- adlayer of dmap on Al-terminated Ni2Al3(10-11), 1.21 nm² cell, dmap: 1-dimethylamino-2-propoxide: RPBE//rev-vdW-DF2 (remark: not checked against measurements) mean formation energy per adsorbate at 0.8 per nm², referenced to CH4(g), H2O(g), NH3(g) and H2(g) 4.27 eV, mean formation energy per adsorbate at 1.7 per nm², referenced to CH4(g), H2O(g), NH3(g) and H2(g) 4.43 eV, mean formation energy per adsorbate at 2.5 per nm², referenced to CH4(g), H2O(g), NH3(g) and H2(g) 4.75 eV, mean formation energy per adsorbate at 4.1 per nm², referenced to CH4(g), H2O(g), NH3(g) and H2(g) 5.49 eV, mean formation energy per adsorbate at 5.0 per nm², referenced to CH4(g), H2O(g), NH3(g) and H2(g) 6.04 eV
- monoclinic zirconia in P21/c, substitutional Ga on the Zr site complexed with substitutional N on the O site (GaZr–NO), charge +2, on the O site with 3 Zr at 2.05 to 2.16 Å, atom: N with 2 O at 1.42 to 1.46 Å, 1 Ga at 1.91 Å and 1 Zr at 2.43 Å, part of the defect: r2SCAN net Bader charge on N in the ground state -0.19 e
- hafnium silicate in I41/amd, substitutional N on the O site complexed with substitutional Y on the Hf site (NO–YHf), charge state 0, S = 1, approximately Cs symmetry: DD-PBE0 on HSE06 geometries (remark: such values missed their lab check; not corrected for spin contamination) ZFS parameter D (spin-spin only) 46209 MHz, magnitude of the transverse zero-field splitting from dipolar spin-spin coupling alone 156 MHz
- amorphous indium gallium oxide with an atomic In:Ga ratio of 2:1, In atom (neighbours O at 1.99, 2.06, 2.09, 2.22 and 2.52 Å; nearest metal Ga at 2.99 Å; 2.46 Å from the defect) at an O vacancy (charge +2; the missing O was bonded to 4 In; nearest metals In at 2.3 Å, In at 2.4 Å, In at 2.5 Å, In at 2.8 Å and In at 3.0 Å): HSE06 ΔSCF on r2SCAN geometries (remark: not checked against measurements; a learned potential made the glass; without the cell's charged background, about 0.2 eV higher per unit of positive charge) ΔE_B(In 3d) with respect to the pristine-film In average 0.59 eV
- a-InGaZnO (In:Ga:Zn = 1:4:1), O atom (bonded to 1 In and 2 Ga; 3.49 Å from the defect) (the higher in coupling of 2 such) at interstitial H (charge -1; as a hydroxyl; nearest metals Ga at 2.3 Å, Ga at 2.5 Å, Ga at 2.5 Å, Ga at 2.9 Å and In at 3.3 Å): r2SCAN (remark: such values missed their lab check; a learned potential made the glass; metals trap two of the electrons, and in HSE06 such forms are almost never as stable as charge +1; includes a lasting rearrangement of the glass) NQCC C_Q for ¹⁷O 5.25 MHz, EFG tensor asymmetry 0.86
- amorphous SiO2 surface carrying 4.1 × 10¹⁴ OH/cm², band of the Si-O stretch of OH bonded to Si (the lower in wavenumber of 2 such; one mode per cell) at the reacting site before the step O-H* + O-SiH3* → (O)2SiH2* + H2 (earlier: SiH3(NiPr2) binds at O-H and loses NiPr2 as HNiPr2), supercell cross-section 1.5 nm²: PBEsol (remark: one small patch, and a learned potential made the glass) average length of the stretching bonds 1.642 Å
- monolayer of WSe2, one impact of a neutral 25 eV Kr atom, incident along the normal, aimed at a point 0.1 Å from the highest W atom, on a line that passes 1.84 Å from Se at the top and 1.87 Å from Se at the top, slab at 0 K: r2SCAN molecular dynamics (remark: one trajectory, not a mean) largest depth attained by Kr along the inward normal from the uppermost host atom (negative above it) -0.37 Å, nearest approach of the impinging particle to any selenium atom 2.17 Å, nearest approach of the impinging particle to any tungsten atom 2.15 Å, maximum recoil energy of any Se target atom 3.06 eV, maximum recoil energy of any W target atom 3.08 eV
- gas-phase reaction Ta(OH)3Cl2 + H2O → Ta(OH)4Cl + HCl: PBE0-D3(BJ)//ωB97X-D3(BJ) (remark: the same calculation in ωB97M-V missed its lab check on transition metals' reaction enthalpies) H(products) − H(reactants) at 298 K 13.9 kJ/mol
- Al vacancy near the interface of pseudomorphic Al0.5Ga0.5N on GaN(0001), 4.1 Å into Al0.5Ga0.5N off interface 1, where GaN presents its Ga face (0001) to Al0.5Ga0.5N, 4×N coordination: HSE06 (remark: one site in one model; this method missed its lab check) (0/-1) charge transition level above the VBM of GaN 1.39 eV, E_c − E(0/-1), GaN 1.82 eV, (0/-1) charge transition level above the VBM of Al0.5Ga0.5N 1.67 eV, E_c − E(0/-1), Al0.5Ga0.5N 2.48 eV, (-1/-2) charge transition level above the VBM of GaN 1.81 eV, E_c − E(-1/-2), GaN 1.40 eV
- alpha-Al2O3 in R-3c, Hf on Al's site next to a vacancy of Al, charge -2: r2SCAN (remark: such values missed their lab check, which had only other elements) defect-induced change in the 2p binding energy of one aluminum atom 0.9 Å from the center of the defect (initial-state model, relative to the perfect crystal) -0.64 eV, defect-induced change in the 2p binding energy of one aluminum atom 3.9 Å from the center of the defect (initial-state model, relative to the perfect crystal) -1.15 eV, defect-induced change in the 2p binding energy of one aluminum atom 4.9 Å from the center of the defect (initial-state model, relative to the perfect crystal) -1.00 eV, defect-induced change in the 2p binding energy of one aluminum atom 5.0 Å from the center of the defect (initial-state model, relative to the perfect crystal) -1.40 eV
- Ta4N3 in I4/mmm, Mn migration by the interstitial mechanism, vacancy-ordered rock-salt structure: RPBE on r2SCAN geometries (remark: not checked against measurements; a lower path may be missing) migration barrier in all three dimensions 2.22 eV, transition-state solution energy of Mn, highest saddle, vs. elemental bulk Mn 6.82 eV
- vapor-phase conversion of Ni(CH2CHCH2)2 and SiCl(CH3)3 into Ni(CH2CHCH2)Cl and Si(CH2CHCH2)(CH3)3 by exchange of ligands: transition-state theory with Eckart tunneling on ωB97M-V//ωB97X-D3(BJ) (remark: not checked against measurements) log10(k_∞/cm³ molecule⁻¹ s⁻¹) at 100 °C -31.3, log10(k_∞/cm³ molecule⁻¹ s⁻¹) at 200 °C -27.9, log10(k_∞/cm³ molecule⁻¹ s⁻¹) at 300 °C -25.7, log10(k_∞/cm³ molecule⁻¹ s⁻¹) at 400 °C -24.1